Computed values

hydrogenated amorphous silicon carbonitride (SiCN:H) with 39% H (modelled as Si36N22C28H54), reaction Si-N + HBr → Si-Br + H-N of one molecule with one Si-N bond, at one 1.77 Å bond picked as typical, with the attacked Si bonded to 1 N and 3 C, and the leaving N to 3 Si at angles of 113° and 119° to the bond by transition-state theory on r²SCAN+rVV10 (remark: not checked against measurements; the glass is a bond-switching model; the highest of 2 saddles; the molecule is no longer intact at the start; rough, as the saddle's unstable mode wasn't resolved; no tunnelling or back reaction) -> common logarithm of the preexponential factor A in s⁻¹ (T = 25 °C, zero-point contribution included) 12.7, log10 of the rate constant in s⁻¹ from the pre-reaction complex at 400 °C 1.2, common logarithm of the preexponential factor A in s⁻¹ (T = 400 °C, zero-point contribution included) 12.6, log10 of the rate constant in s⁻¹ from the pre-reaction complex at 900 °C 6.1, common logarithm of the preexponential factor A in s⁻¹ (T = 900 °C, zero-point contribution included) 12.6
amorphous phosphosilicate with a 1:8 phosphorus-to-silicon atom ratio (represented by Si32P4O74), reaction P=O + H2O → P(OH)-OH of one molecule with one P=O bond, at one 1.46 Å bond picked as typical, with the attacked P bonded to 4 O, and the double bond's O to 1 P by transition-state theory on r²SCAN+rVV10 (remark: not checked against measurements; the glass is a bond-switching model; no tunnelling or back reaction) -> common logarithm of the preexponential factor A in s⁻¹ (T = 900 °C, zero-point contribution included) 12.4
hydrogenated amorphous silicon carbide (SiC:H) with 42% H (modelled as Si40C44H60), reaction Si-CH3 + HCl → Si-Cl + CH4 of one molecule with one Si-CH3 bond, at one 1.87 Å bond picked for a low transition state, with the attacked Si bonded to 1 H and 3 C, and the leaving C to 3 H and 1 Si at angles of 107°, 112° and 114° to the bond by transition-state theory on r²SCAN+rVV10 (remark: not checked against measurements; the glass is a bond-switching model; no tunnelling or back reaction) -> common logarithm of the preexponential factor A in s⁻¹ (T = 900 °C, zero-point contribution included) 12.8
BPSG with an atomic ratio B:P:Si = 3:2:14 (modeled as Si28B6P4O75), reaction B-O + H2 → B-H + H-O of one molecule with one B-O bond, for one 1.35 Å bond taken as typical, with O (linking 1 B and 1 Si at 142°) displaced from the attacked B (3-fold coordinated by O) by transition-state theory on r²SCAN+rVV10 (remark: not checked against measurements; the glass is a bond-switching model; no tunnelling or back reaction) -> common logarithm of the preexponential factor A in s⁻¹ (T = 25 °C, zero-point contribution included) 10.1, log10 of the rate constant in s⁻¹ from the pre-reaction complex at 400 °C -6.0, log₁₀ of the pseudo-first-order rate constant per bond in s⁻¹, in equilibrium with gas at 1 bar and 400 °C -9.6, common logarithm of the preexponential factor A in s⁻¹ (T = 400 °C, zero-point contribution included) 10.2, log10 of the rate constant in s⁻¹ from the pre-reaction complex at 900 °C 0.8, log₁₀ of the pseudo-first-order rate constant per bond in s⁻¹, in equilibrium with gas at 1 bar and 900 °C -2.8
organosilicate glass (SiCOH) with 25% of the bridging O atoms replaced by CH2 (Si32C16O48H32 supercell), reaction Si-C + NH3 → Si-NH2 + H-C of one molecule with one Si-C bond, for one 1.88 Å Si–C bond selected for low transition-state energy, attacked Si coordinated by 1 O and 3 C, leaving C by 2 H and 2 Si, at 103°, 112° and 120° to the breaking bond by transition-state theory on r²SCAN+rVV10 (remark: not checked against measurements; the glass is a bond-switching model; no tunnelling or back reaction) -> common logarithm of the preexponential factor A in s⁻¹ (T = 25 °C, zero-point contribution included) 14.4, log10 of the rate constant in s⁻¹ from the pre-reaction complex at 400 °C 8.0, log₁₀ of the pseudo-first-order rate constant per bond in s⁻¹, in equilibrium with gas at 1 bar and 400 °C -6.7, common logarithm of the preexponential factor A in s⁻¹ (T = 400 °C, zero-point contribution included) 13.7, log10 of the rate constant in s⁻¹ from the pre-reaction complex at 900 °C 10.2, log₁₀ of the pseudo-first-order rate constant per bond in s⁻¹, in equilibrium with gas at 1 bar and 900 °C -1.5
OSG network (SiCOH) of composition Si30C10O55H30 with a third as many CH3 groups as silicon atoms, reaction Si-O + H2 → Si-H + H-O of one molecule with one Si-O bond, cleavage of one 1.63 Å bond chosen for a low-lying product, between an attacked Si bonded to 3 O and 1 C and a leaving O bridging 2 Si at an angle of 145° by transition-state theory on r²SCAN+rVV10 (remark: not checked against measurements; the glass is a bond-switching model; no tunnelling or back reaction) -> common logarithm of the preexponential factor A in s⁻¹ (T = 900 °C, zero-point contribution included) 9.6
ZrSiO4 with an amorphous structure, reaction Si-O + H2O → Si-OH + H-O of one molecule with one Si-O bond, one scissile bond (1.64 Å, chosen for a low TS), attacked Si center bound to 4 O, leaving-group O to 1 Si and 2 Zr at 100° and 137° to the scissile bond by transition-state theory on r²SCAN+rVV10 (remark: not checked against measurements; a learned potential made the glass; other bonds change too; the highest of 2 saddles; includes the molecule's move from another atom, where it may react more easily; the attacked bond doesn't fully break; no tunnelling or back reaction) -> common logarithm of the preexponential factor A in s⁻¹ (T = 25 °C, zero-point contribution included) 14.6, common logarithm of the preexponential factor A in s⁻¹ (T = 400 °C, zero-point contribution included) 13.6, common logarithm of the preexponential factor A in s⁻¹ (T = 900 °C, zero-point contribution included) 13.3
amorphous SiBCN with 8 at.% H (Si28B24N54C8H10 model), reaction B-C + NH3 → B-NH2 + H-C of one molecule with one B-C bond, single typical site: bond length 1.57 Å, B under attack with 2 N and 1 C neighbors, departing C with 2 B and 2 Si neighbors at 108°, 113° and 114° to the bond by transition-state theory on r²SCAN+rVV10 (remark: not checked against measurements; the glass is a bond-switching model; no tunnelling or back reaction) -> common logarithm of the preexponential factor A in s⁻¹ (T = 25 °C, zero-point contribution included) 14.5, common logarithm of the preexponential factor A in s⁻¹ (T = 400 °C, zero-point contribution included) 13.8, common logarithm of the preexponential factor A in s⁻¹ (T = 900 °C, zero-point contribution included) 13.6
a-BN (sp²), reaction B-N + NH3 → B-NH2 + H-N of one molecule with one B-N bond, attack at B 3-fold coordinated by N, leaving N 3-fold coordinated by B at 105° and 135° to the reacting bond, one 1.51 Å bond chosen for low TS and product energies by transition-state theory on r²SCAN+rVV10 (remark: not checked against measurements; the glass is a bond-switching model; the highest of 2 saddles; the molecule is no longer intact at the start; no tunnelling or back reaction) -> common logarithm of the preexponential factor A in s⁻¹ (T = 25 °C, zero-point contribution included) 14.7, log10 of the rate constant in s⁻¹ from the pre-reaction complex at 400 °C 9.1, common logarithm of the preexponential factor A in s⁻¹ (T = 400 °C, zero-point contribution included) 13.8, log10 of the rate constant in s⁻¹ from the pre-reaction complex at 900 °C 10.8, common logarithm of the preexponential factor A in s⁻¹ (T = 900 °C, zero-point contribution included) 13.5
organosilicate glass (SiCOH) with CH3/Si = 2/3 (Si27C18O45H54 model), reaction Si-O + HCl → Si-Cl + H-O of one molecule with one Si-O bond, one site picked for a low-lying TS, d(Si–O) = 1.63 Å, ∠Si–O–Si = 140°, attacked Si bound to 3 O + 1 C, leaving O to 2 Si by transition-state theory on r²SCAN+rVV10 (remark: not checked against measurements; the glass is a bond-switching model; rough, as the saddle's unstable mode wasn't resolved; no tunnelling or back reaction) -> common logarithm of the preexponential factor A in s⁻¹ (T = 900 °C, zero-point contribution included) 11.1
H-free amorphous silicon oxycarbide with 9 at.% C (Si42C10O64 model), reaction Si-C + HF → Si-F + H-C of one molecule with one Si-C bond, for cleavage of one typical Si–C bond of length 1.89 Å, Si center bound to 3 O and 1 C, departing C bound to 4 Si, angles at C of 107°, 114° and 117° to the bond by transition-state theory on r²SCAN+rVV10 (remark: not checked against measurements; the glass is a bond-switching model; no tunnelling or back reaction) -> common logarithm of the preexponential factor A in s⁻¹ (T = 900 °C, zero-point contribution included) 13.1
Si4O5N2 with an amorphous structure, reaction Si-O + HF → Si-F + H-O of one molecule with one Si-O bond, one bond chosen as representative, 1.62 Å long, coordination 4 O at the attacked Si and 2 Si at the leaving O, angle at that O 131° by transition-state theory on r²SCAN+rVV10 (remark: not checked against measurements; a learned potential made the glass; no tunnelling or back reaction) -> common logarithm of the preexponential factor A in s⁻¹ (T = 25 °C, zero-point contribution included) 12.1, log10 of the rate constant in s⁻¹ from the pre-reaction complex at 400 °C 0.6, log₁₀ of the pseudo-first-order rate constant per bond in s⁻¹, in equilibrium with gas at 1 bar and 400 °C -2.2, common logarithm of the preexponential factor A in s⁻¹ (T = 400 °C, zero-point contribution included) 11.6, log10 of the rate constant in s⁻¹ from the pre-reaction complex at 900 °C 5.1, log₁₀ of the pseudo-first-order rate constant per bond in s⁻¹, in equilibrium with gas at 1 bar and 900 °C 1.1
hydrogenated amorphous silicon nitride (SiN:H) with 20% H (modelled as Si44N62H26), reaction Si-H + H2S → Si-SH + H2 of one molecule with one Si-H bond, at one 1.48 Å bond picked for a low transition state, with the attacked Si bonded to 1 H and 3 N, and the leaving H to 1 Si by transition-state theory on r²SCAN+rVV10 (remark: not checked against measurements; the glass is a bond-switching model; other bonds change too; no tunnelling or back reaction) -> common logarithm of the preexponential factor A in s⁻¹ (T = 25 °C, zero-point contribution included) 12.4, log10 of the rate constant in s⁻¹ from the pre-reaction complex at 400 °C -1.7, log₁₀ of the pseudo-first-order rate constant per bond in s⁻¹, in equilibrium with gas at 1 bar and 400 °C -3.1, common logarithm of the preexponential factor A in s⁻¹ (T = 400 °C, zero-point contribution included) 12.1, log10 of the rate constant in s⁻¹ from the pre-reaction complex at 900 °C 4.1, log₁₀ of the pseudo-first-order rate constant per bond in s⁻¹, in equilibrium with gas at 1 bar and 900 °C 0.6
amorphous SiOCN with 11 at.% H (Si40O40N18C10H14 model), reaction Si-N + NH3 → Si-NH2 + H-N of one molecule with one Si-N bond, single site picked for low TS energy, d(Si–N) = 1.8 Å, attacked Si coordination 1 O + 2 N + 1 C, leaving N coordination 3 Si, ∠Si–N–Si = 111° and 131° from that bond by transition-state theory on r²SCAN+rVV10 (remark: not checked against measurements; the glass is a bond-switching model; other bonds change too; includes the molecule's move from another atom, where it may react more easily; rough, as the saddle's unstable mode wasn't resolved; no tunnelling or back reaction) -> common logarithm of the preexponential factor A in s⁻¹ (T = 25 °C, zero-point contribution included) 12.9, log10 of the rate constant in s⁻¹ from the pre-reaction complex at 400 °C 7.2, common logarithm of the preexponential factor A in s⁻¹ (T = 400 °C, zero-point contribution included) 12.7, log10 of the rate constant in s⁻¹ from the pre-reaction complex at 900 °C 9.5, common logarithm of the preexponential factor A in s⁻¹ (T = 900 °C, zero-point contribution included) 12.7
a-SiO2 (1 OH per 6 Si, Si36O75H6 supercell), reaction Si-O + H2O → Si-OH + H-O of one molecule with one Si-O bond, single site chosen for a low-energy product: bond length 1.62 Å, Si under attack with 4 O neighbors, departing O with 2 Si neighbors and a bond angle of 152° by transition-state theory on r²SCAN+rVV10 (remark: not checked against measurements; the glass is a bond-switching model; no tunnelling or back reaction) -> common logarithm of the preexponential factor A in s⁻¹ (T = 25 °C, zero-point contribution included) 13.4, log10 of the rate constant in s⁻¹ from the pre-reaction complex at 400 °C -0.2, log₁₀ of the pseudo-first-order rate constant per bond in s⁻¹, in equilibrium with gas at 1 bar and 400 °C -2.0, common logarithm of the preexponential factor A in s⁻¹ (T = 400 °C, zero-point contribution included) 12.2, log10 of the rate constant in s⁻¹ from the pre-reaction complex at 900 °C 4.7, log₁₀ of the pseudo-first-order rate constant per bond in s⁻¹, in equilibrium with gas at 1 bar and 900 °C 0.8
silicon-rich hydrogenated amorphous silicon nitride (SiN:H) with 13% H (modelled as Si52N56H16), reaction Si-N + HF → Si-F + H-N of one molecule with one Si-N bond, at one 1.75 Å bond picked as typical, with the attacked Si bonded to 4 N, and the leaving N to 3 Si at angles of 118° and 127° to the bond by transition-state theory on r²SCAN+rVV10 (remark: not checked against measurements; the glass is a bond-switching model; the attacked bond doesn't fully break; a higher saddle may lie on the way; no tunnelling or back reaction) -> common logarithm of the preexponential factor A in s⁻¹ (T = 900 °C, zero-point contribution included) 11.9